Calculated properties

DFT-r2SCAN predicts that Cu3Ag (C2/m, no. 12) has a resistivity times mean free path along worst axis of 7.77 ×10⁻¹⁶ Ω m².
DFT-r2SCAN gives Ag6AuBi (P4/mmm, no. 123) a resistivity times mean free path along worst axis of 13.4 ×10⁻¹⁶ Ω m².
DFT-r2SCAN predicts that Y3Pd4Zn7 (C2/m) has a resistivity times mean free path along worst axis of 22.2 ×10⁻¹⁶ Ω m².
DFT-r2SCAN predicts that Zr6NiBi2 (P-62m, no. 189) has a resistivity times mean free path along worst axis of 57.1 ×10⁻¹⁶ Ω m².
DFT-r2SCAN gives Mg3Hf5 (Pmm2, no. 25) a resistivity times mean free path along worst axis of 74.0 ×10⁻¹⁶ Ω m².
DFT-r2SCAN gives Ba2RhPtGe (P4/nmm, no. 129) a resistivity times mean free path along worst axis of 155 ×10⁻¹⁶ Ω m².
DFT-r2SCAN predicts that Ti4TaIr (C2/m) has a resistivity times mean free path along worst axis of 14.3 ×10⁻¹⁶ Ω m².
DFT-r2SCAN gives Sc3RuAl3Si2 (P-62m) a resistivity times mean free path along worst axis of 49.7 ×10⁻¹⁶ Ω m².
DFT-r2SCAN gives MgPt7Sb2 (I4/mmm, no. 139) a resistivity times mean free path along worst axis of 12.8 ×10⁻¹⁶ Ω m².
DFT-r2SCAN gives La2FeC2 (Pnma) a resistivity times mean free path along worst axis of 53.4 ×10⁻¹⁶ Ω m².
DFT-r2SCAN gives LaY3Co2 (C2/m, no. 12) a resistivity times mean free path along worst axis of 50.7 ×10⁻¹⁶ Ω m² and a spin polarisation of current of 17 %.
DFT-r2SCAN gives LaFeCoC2 (I-4m2, no. 119) a resistivity times mean free path along worst axis of 17.2 ×10⁻¹⁶ Ω m².
r²SCAN+rVV10 gives NdYbSe3 (Cmcm, no. 63) a resistivity times mean free path along worst axis of 364 ×10⁻¹⁶ Ω m².
DFT-r2SCAN predicts that Ti2NbZnN (P4/mmm, no. 123) has a resistivity times mean free path along worst axis of 42.6 ×10⁻¹⁶ Ω m².
DFT-r2SCAN gives SrYAu2 (P4/mmm, no. 123) a resistivity times mean free path along worst axis of 12.7 ×10⁻¹⁶ Ω m².
DFT-r2SCAN gives AgGa4Al3 (C2/m, no. 12) a resistivity times mean free path along worst axis of 9.40 ×10⁻¹⁶ Ω m².
DFT-r2SCAN predicts that Y4ZnSn3 (Pmm2, no. 25) has a resistivity times mean free path along worst axis of 57.9 ×10⁻¹⁶ Ω m² and a spin polarisation of current of 15 %.
DFT-r2SCAN predicts that YTaC2 (Pnma, no. 62) has a resistivity times mean free path along worst axis of 36.4 ×10⁻¹⁶ Ω m².
DFT-r2SCAN gives Zr3Ti2TaN6 (C2/m, no. 12) a resistivity times mean free path along worst axis of 7.53 ×10⁻¹⁶ Ω m².
DFT-r2SCAN predicts that Zr4Cu3Zn (P4/mmm, no. 123) has a resistivity times mean free path along worst axis of 19.6 ×10⁻¹⁶ Ω m² and a spin polarisation of current of -42 %.
DFT-r2SCAN gives Ca2Pd5Ga5 (Pmmm, no. 47) a resistivity times mean free path along worst axis of 20.2 ×10⁻¹⁶ Ω m².
DFT-r2SCAN predicts that Sc2CSb (R-3m, no. 166) has a resistivity times mean free path along worst axis of 116 ×10⁻¹⁶ Ω m².
DFT-r2SCAN predicts that CoPd6Zn (P4/mmm, no. 123) has a resistivity times mean free path along worst axis of 10.8 ×10⁻¹⁶ Ω m² and a spin polarisation of current of 26 %.
r²SCAN+rVV10 predicts that RbLuCuSe3 (Cmcm) has a resistivity times mean free path along worst axis of 102 ×10⁻¹⁶ Ω m².
DFT-r2SCAN predicts that Sr5RhAg2 (C2/c, no. 15) has a resistivity times mean free path along worst axis of 53.4 ×10⁻¹⁶ Ω m².
DFT-r2SCAN gives Ni3CuGe (Cmcm) a resistivity times mean free path along worst axis of 11.4 ×10⁻¹⁶ Ω m².
DFT-r2SCAN gives La2AgAu2 (P4/mbm, no. 127) a resistivity times mean free path along worst axis of 15.8 ×10⁻¹⁶ Ω m².
DFT-r2SCAN predicts that Sc3HfNi2 (Pmc21) has a resistivity times mean free path along worst axis of 27.7 ×10⁻¹⁶ Ω m².
DFT-r2SCAN predicts that Y2Ti3Si4 (P2_1/c, no. 14) has a resistivity times mean free path along worst axis of 30.2 ×10⁻¹⁶ Ω m² and a spin polarisation of current of 27 %.
r²SCAN+rVV10 gives Ba2Pd (R3m) a resistivity times mean free path along worst axis of 49.3 ×10⁻¹⁶ Ω m².
r²SCAN+rVV10 gives ZnScTe (R-3m, no. 166) a resistivity times mean free path along worst axis of 532 ×10⁻¹⁶ Ω m².
DFT-r2SCAN predicts that TaPd4Cu3 (I4/mmm) has a resistivity times mean free path along worst axis of 21.8 ×10⁻¹⁶ Ω m².